MoI₃ on Mo(321); rev-vdW-DF2 (remark: a bond is so stretched that an adsorbate may be little more than its pieces; some starts fell apart, so it may be short-lived); zero-point energy change on adsorption: 0.02 eV; net Bader charge on the adsorbate: -1.10 e; work function change on adsorption (one adsorbate per 1.11 nm²): 0.01 eV; highest harmonic wavenumber of the adsorbate: 205 cm-1
the reaction Ni(tmeda)Cl2* + Si* → Ni(tmeda)Cl* + SiCl* on Ni/Si-terminated NiSi(111), tmeda: tetramethylethylenediamine; RPBE//rev-vdW-DF2 (remark: the surface itself rearranges; a much lower path may exist; only an estimate, as no saddle converged; further bonds break past the saddle); activation barrier from the separately adsorbed reactants: 1.49 eV
H_i in a-In-Ga-O (In:Ga = 1:1), 180-atom supercell, sample 7, E_F at the CBM, referenced to ½H₂; DD-PBE0 (remark: a learned potential made the glass; the activation energy is too high, to judge by measurements); lowest formation energy plus long-range migration barrier (charge +1): 0.77 eV
SiGe (F-43m) with B on 1.56% of the Ge sites (3.7×10²⁰ cm⁻³), ordered alloy, periodic array of neutral dopants, at the undoped r2SCAN lattice, no spin-orbit coupling; TASK on r2SCAN geometries (remark: not checked against measurements); Fermi level below the valence band edge (undoped host with as many holes in rigid bands): 0.213 eV; density of states at the Fermi level (undoped host with as many holes in rigid bands): 2.7e+21 per eV per cm³
N₂ as a molecular interstitial in an amorphous Ga₂O₃ matrix, N₂ molecule with both N atoms unattached to metals, charge state 0; DFT (r2SCAN) (remark: a learned potential made the glass); N-N bond length: 1.092 Å; highest harmonic wavenumber of the defect's atoms, with the host held: 2414 cm-1; mean Bader charge of that N: -0.02 e
Rh(acac)(cod)–purge–CH₃CH(CH₃)OH–purge sequence for thermal ALD of Rh on Rh(111), doses: 10 Pa for 2 s then 100 Pa for 10 s, with 5 s purges, acac: acetylacetonate, cod: 1,5-cyclooctadiene; a mean-field microkinetic model on rev-vdW-DF2 (worse than guessing on published processes) (remark: this model missed its lab check; the model has no sink for the precursor's carbon, so any that stays limits growth; no growth of Rh, with solid C favoured; that may be false, as this functional puts deposition too far uphill); net Rh growth per cycle (100 °C): 0.00 atoms/nm²; net Rh growth per cycle (200 °C): 0.00 atoms/nm²; net Rh growth per cycle (300 °C): 0.00 atoms/nm²; net Rh growth per cycle (400 °C): 0.00 atoms/nm²
La₂O₃ [P3̄m1], A-type structure, in tension along [0001], other stresses relaxed; HSE06 on r2SCAN geometries (remark: on a coarse k-mesh that may miss the band edges); band gap (at r2SCAN's highest stress): 5.52 eV
m-ZrO₂, Cl-H pair (Cl_O–Hᵢ), charge +2, on the O site with 3 Zr at 2.05 to 2.16 Å, atom: Zr with 6 O at 2.04 to 2.27 Å and 1 Cl at 2.68 Å, 2.7 Å from the defect; DFT (r2SCAN); Bader charge of Zr (ground state): 2.63 e; change in the Bader charge of Zr (from the perfect crystal): -0.03 e
the gas-phase ion-pair formation e⁻ + AlMe2Et → AlMeEt⁺ + CH3⁻ + e⁻; r2SCAN-D4//ωB97X-D3(BJ) (remark: not checked against measurements); thermochemical threshold energy at 0 K: 9.58 eV
Si–Si bond cleavage by water in the Si cluster model Si(OH)₃-SiH₃ in the aqueous phase, neat H₂O, associative path, 3 added explicit H₂O; ωB97M-V/SMD//B3LYP-D4 (remark: this method missed its lab check); Gibbs energy barrier at 25 °C (largest rise from the reactants or any minimum reached first): 97.6 kJ/mol; log10 of the Eyring rate per bond in s⁻¹ (25 °C, in pure water): -4.3
C₂H₆ on Si-terminated MnP-type RhSi(011), axes b < a < c; optB88-vdW//rev-vdW-DF2 (remark: the same calculation in rev-vdW-DF2 missed its lab check on binding energies); harmonic free energy of adsorption at 10 Pa (200 °C): 0.63 eV; harmonic free energy of adsorption at 10 Pa (300 °C): 0.82 eV; harmonic free energy of adsorption at 10 Pa (400 °C): 1.00 eV
Kr + Cd system (two neutral atoms in free space), lowest-energy state found, zero impact parameter, as a function of c.m. collision energy; scalar-relativistic MP2 (remark: not checked against measurements); distance of closest approach (at 1 eV): 2.546 Å; distance of closest approach (at 3 eV): 2.173 Å; distance of closest approach (at 10 eV): 1.793 Å; distance of closest approach (at 30 eV): 1.480 Å; distance of closest approach (at 100 eV): 1.165 Å; distance of closest approach (at 300 eV): 0.918 Å
the reaction SiFN(CH3)2* → N(CH3)2* + SiF* on Si-terminated TaSi2(10-12); rev-vdW-DF2; N-Si distance in the transition state (breaking bond): 2.52 Å; magnitude of the transition state's imaginary frequency (rigid slab): 98 cm-1; net Bader charge on the adsorbate in the transition state: -0.82 e; zero-point correction to the forward barrier: -0.04 eV
the aqueous cleavage of the Si-O bond of Si(OSiH3)3-OSiH3 (a cluster model of SiO2) by HF2⁻, 3 further explicit waters, etchant at 1 mol/L, associative path; r2SCAN-D4/SMD//B3LYP-D4 (remark: this method missed its lab check); Gibbs energy of the reactant complex relative to the separated reactants (25 °C): 34.4 kJ/mol; Gibbs energy of the first transition state relative to the separated reactants (Si-F forms, 25 °C): 49.9 kJ/mol; Gibbs energy of the first intermediate relative to the separated reactants (adduct, 25 °C): 34.6 kJ/mol; Gibbs energy of the second intermediate relative to the separated reactants (adduct, 25 °C): 36.2 kJ/mol; Gibbs energy of the third transition state relative to the separated reactants (Si-O breaks, 25 °C): 55.4 kJ/mol; Gibbs energy of the product complex relative to the separated reactants (25 °C): 11.1 kJ/mol
In-substituted wurtzite Ga₀.₇₅Sc₀.₂₅N (2.08% cation-site substitution), zero external stress, single Ga₃₅Sc₁₂InN₄₈ SQS cell, lowest-lying free (unconstrained) switching path found, 48-f.u. cell; DFT (r2SCAN) (remark: not checked against measurements); switching barrier: 91.0 meV per formula unit
bare Mo(110) versus amorphous Si₃N₄ with 4.3 NH₂ and 4.3 NH per nm², initial uptake of tetrakis(dimethylamido)molybdenum after the inhibitor acetic acid (100 Pa; a layer with a one-molecule gap in each cell wherever it stays), precursor partial pressure 10 Pa; transition-state theory on optB88-vdW//r2SCAN+rVV10 (no better than guessing on published processes) (remark: r2SCAN+rVV10 missed its lab check on sticking probabilities; first steps on ideal surfaces, not a film's selectivity; one patch of a glass that a learned potential made; the reference surface relaxed to a lower form; the slab has a lower form; this approach missed its lab check on selectivity; uptake on Si3N4 may be too low); log10 of the uptake rate on Mo(110) over that on Si3N4 (150 °C): 17.4
clean Ru(0001), reaction Hf(NMe2)4 → C8H23HfN4* + H* (by C-H scission; Hf(NMe2)4 = tetrakis(dimethylamido)hafnium) at a full inhibitor layer of methoxytrimethylsilane (bound by SiMe3(OMe) → SiC4H11O* + ½ H2; 2.5 per nm²), less one molecule per cell,, 1.57 nm² periodic slab, gas held at 10 Pa; transition-state theory on optB88-vdW//r2SCAN+rVV10 (remark: not checked against measurements; a higher saddle may lie on the way; an unconfirmed saddle; the inhibitors move aside, over an unknown barrier; with estimated vibrations); Arrhenius activation energy of the reaction from the adsorbed state (250 °C): 0.43 eV; log10 of the rate constant of the reaction from the adsorbed state in s⁻¹ (250 °C): 8.9; log10 of the reaction probability per collision (250 °C): -2.9
a-InGaZnO₄, O atom (bonded to 1 In, 1 Ga and 2 Zn; 3.44 Å from the defect) at an O vacancy (charge 0; the missing O was bonded to 3 In; nearest metals In at 1.7 Å, In at 1.8 Å, In at 2.1 Å, Zn at 3.1 Å and In at 3.2 Å); DFT (r2SCAN) (remark: such values missed their lab check; a learned potential made the glass); quadrupole coupling C_Q of ¹⁷O: 2.75 MHz; field-gradient asymmetry η: 0.43
the gas-phase dissociative ionization e⁻ + TiCl3(NHMe) → TiCl2(NHMe)⁺ + Cl + 2 e⁻; B2GP-PLYP-D3(BJ)//ωB97X-D3(BJ) (remark: not checked against measurements); thermochemical threshold energy at 0 K: 11.83 eV
tetragonal (P42/nmc) HfO2 with Ti on 3.12% of the cation sites, stress-free, one quasi-random Hf31TiO64 cell; r2SCAN+rVV10; mean Bader charge of Ti: 2.33 e; mean Bader charge of Hf: 2.74 e; mean Bader charge of O: -1.36 e
zinc-blende SiGe, Zn at an interstitial site (Znᵢ), an ordered alloy, charge 0, atom: Ge with 4 Si at 2.39 to 2.46 Å and 1 Zn at 2.82 Å, 2.8 Å from the defect; HSE06 ΔSCF on r2SCAN geometries (remark: such values missed their lab check; one k-point can split like atoms by about 0.3 eV); core-level Ge 2p binding-energy shift (relative to the perfect crystal): 0.06 eV
clean MgO(100) surface with an adsorbed Rh_6 cluster, lowest-energy isomer identified, without surface reaction; HSE06+D3(BJ)//r2SCAN+rVV10 (remark: the same calculation in r2SCAN+rVV10 missed its lab check; the program warned about an electronic state); binding energy per atom against isolated adatoms (positive if bound): 1.58 eV; binding energy per atom against free atoms (positive if bound): 3.05 eV; energy to split into adsorbed clusters of 4 and 2 atoms: 3.16 eV
α-cristobalite SiO₂(101) slab terminated by 4.9 single Si–OH groups per nm² of surface, etch step (*O)2SnF2 + H2O(g) → (*O)SnF2(OH) + *OH (H2O breaking the Sn-O back bond; once the site has reacted with 1 HF; Sn in place of the reacting Si atom; the site also has a dative bond to *OH), supercell cross-section 1.63 nm²; rev-vdW-DF2//r2SCAN+rVV10 (remark: not checked against measurements; other bonds change too); reaction energy (from the separated reactants to the product, at the best site found): -0.48 eV
aqueous Sc-O scission with HCl as the etching species (Sc(OH)₂(H₂O)-OSc(OH)₂(H₂O) cluster for Sc₂O₃), microsolvated by 3 additional H2O, c(preassociated etchant) = 1 mol/L, entering ligand first adds to the metal center; LC-ωPBE-D3(BJ)/SMD//B3LYP-D4 (remark: this method missed its lab check; includes the metal's uptake of water; the metal may hold too few waters; forms with a further bridge, which can be much lower, were left out); Gibbs energy of the reactant complex relative to the separated reactants (25 °C): -97.5 kJ/mol; Gibbs energy of the first transition state relative to the separated reactants (Sc-Cl forms, 25 °C): -85.1 kJ/mol; Gibbs energy of the intermediate relative to the separated reactants (with the bond whole and a new group other than water on the metal, 25 °C): -113.9 kJ/mol; Gibbs energy of the second transition state relative to the separated reactants (Sc-O breaks, 25 °C): -51.1 kJ/mol; Gibbs energy of the product complex relative to the separated reactants (25 °C): -82.3 kJ/mol